Calculated properties

Within ωB97M(2)//PBE0-D3(BJ), the gas-phase reaction GeCl3(OMe) → GeCl2(OMe) + Cl is found to have a BDE_298 of 384.4 kJ mol⁻¹. A C atom (bonded to 2 H, C and I) of intact adsorbed EtI on amorphous HfO$_{2}$ bearing 6.7 OH groups per square nanometer (at a coverage of 0.84/nm²) was studied in r²SCAN+rVV10 (remark: one small patch, and a learned potential made the glass), where its length of the C–H bond equals 1.09 angstrom, its bonded C–C distance equals 1.51 angstrom, its length of the C–I bond equals 2.18 angstrom and its vertical distance above the highest heavy atom of the adsorbate-free surface equals -0.3 angstrom. the isolated neutral N–Mg diatomic system (Φ = V/V$_{C}$, with V$_{C}$ the bare-nucleus Coulomb repulsion, lowest electronic state found) was studied in scalar-relativistic r²SCAN (remark: not checked against measurements), where its V(r)/[Z₁Z₂e²/(4πε₀r)] at a separation of 0.07 Å equals 0.631, its V(r)/[Z₁Z₂e²/(4πε₀r)] at a separation of 0.1 Å equals 0.536, its V(r)/[Z₁Z₂e²/(4πε₀r)] at a separation of 0.125 Å equals 0.470, its V(r)/[Z₁Z₂e²/(4πε₀r)] at a separation of 0.15 Å equals 0.416, its V(r)/[Z₁Z₂e²/(4πε₀r)] at a separation of 0.2 Å equals 0.336 and its V(r)/[Z₁Z₂e²/(4πε₀r)] at a separation of 0.25 Å equals 0.277. An In atom (bonded to 5 O and 1 H; to 6 O without the defect; 2.05 Å from the defect) at an O vacancy holding one H (charge +1; as H on metal; the missing O was bonded to 3 In; nearest metals In at 2.0 Å, In at 2.2 Å, In at 2.2 Å, Ga at 3.0 Å and Zn at 3.1 Å) in amorphous InGaZnO_x (In/Ga/Zn molar ratio 4/2/3) was studied in r2SCAN meta-GGA (remark: not checked against measurements; a learned potential made the glass; without the cell's charged background, about 0.2 eV higher per unit of positive charge; with the core hole its sign may differ), where its initial-state ΔBE(In 1s) vs. the In mean in the defect-free film equals 0.51 eV and its ΔE$_{B}$(In 1s, initial state) with respect to the same site in the defect-free cell equals 0.61 eV. Within r2SCAN meta-GGA, hydrogen interstitial defect in amorphous In-Ga-Zn oxide of metal composition In:Ga:Zn = 2:2:1 (H sitting 1.72 Å from the In it is bonded to, first O neighbour of H at 2.38 Å, defect in the -1 charge state) (remark: a learned potential made the glass; this method's wavenumbers just missed their lab check) is found to have a top harmonic frequency among the H vibrations of 1790 cm^-1 and a Bader charge of the hydrogen atom of -0.36 e. Within r2SCAN meta-GGA, an O atom (bonded to 3 In and 1 Ga; 3.83 Å from the defect) at interstitial H (charge -1; as H on metal; nearest metals Ga at 1.8 Å, In at 1.8 Å, In at 2.9 Å, Ga at 3.0 Å and Ga at 3.3 Å) in non-crystalline In-Ga oxide of metal composition In:Ga = 2:1 (remark: such values missed their lab check; a learned potential made the glass; usually not the lowest form at this charge) is found to have a ¹⁷O quadrupolar coupling constant C_Q of -1.50 MHz and an electric-field-gradient (EFG) asymmetry η of 0.59. The reaction O-H* + HfCl4 → O-HfCl3* + HCl on amorphous InGaZnO$_{4}$ surface bearing 6.9 OH groups per nm² (1.16 nm² of surface per supercell) was studied in rev-vdW-DF2//r²SCAN+rVV10 (remark: r2SCAN+rVV10 missed its lab check on barriers; includes a rearrangement of the surface; one patch of a glass that a learned potential made; the adsorbed molecule has a nearly broken bond; the slab has a lower form), where its activation energy from the adsorbed state equals 1.37 eV. Within PBE0-D3(BJ)//ωB97X-D3(BJ), e + FeF(CO)$_{2}$ → CO + FeF(CO)+ + 2e (dissociative ionization, gas phase) (remark: not checked against measurements; a ground state's spin is unsure) is found to have a thermochemical reaction threshold ΔE(0 K) of 8.91 eV.